[r2SCAN meta-GGA] m-ZrO2, pair made of oxygen-site nitrogen and oxygen-site fluorine, charge state 0, at two O sites coordinated by 3 Zr at 2.05–2.16 Å and 4 Zr at 2.15–2.27 Å, respectively: mean Bader charge per atom for 2 Zr atoms lying 1.8 Å from the defect center = 2.61 e, Bader charge of one O atom 2.7 Å from the defect center (lower value of the 2 types at that distance) = -1.36 e, O QTAIM charge (single atom, 2.7 Å from the defect centre, higher-valued of 2 site types there) = -1.30 e, Bader partial charge q on one zirconium atom lying 2.8 Å from the defect center = 2.63 e, Bader partial charge q on one oxygen atom lying 2.8 Å from the defect center = -1.35 e, Bader partial charge q on one oxygen atom lying 2.9 Å from the defect center = -1.35 e
[r2SCAN meta-GGA] ordered Hf0.5Zr0.5O2 (#7), missing oxygen atom, polar orthorhombic phase, Hf and Zr in alternate (001) planes, charge 0, on the O site with 2 Hf at 2.12 to 2.24 Å and 2 Zr at 2.15 to 2.26 Å, atom: Zr with 6 O at 2.05 to 2.24 Å, 2.1 Å from the defect (remark: the vacancy's electrons may be shared out unevenly): ground-state Bader charge of Zr = 2.07 e, change in Zr Bader charge relative to the perfect crystal = -0.60 e
[r2SCAN on r2SCAN+rVV10 geometries] α-cristobalite SiO2(101) with 4.9 single silanols per nm², Zr atom (in Cl3Zr; bonded to 3 Cl, and to 2 O of the surface) of the adsorbed product of the step O-SiMe3* + ZrCl4 → O-ZrCl3* + SiMe3Cl (earlier: SiMe3(NMe2) binds at O-H and loses NMe2 as HNMe2), coverage 0.61 per nm² (remark: the product may have lower forms): Bader charge on Zr in the ground state = 2.48 e, Bader charge on Zr in the core-hole state, including the charge of the hole = 2.46 e, core-hole-induced increase in the adsorbate's Bader electron count (overestimates CT) = 0.33